{"compound": "ordered Mg0.5Cd0.5S", "space_group": "R3m", "system": "(11-20) facet, 4.1 Å film", "method": "HSEsol", "ionization potential [eV]": 7.12}
{"compound": "Mo4SSe4Te3", "space_group": "Pm", "method": "DFT-LDA", "hole mass (harmonic mean over directions) [m_e]": 1.334}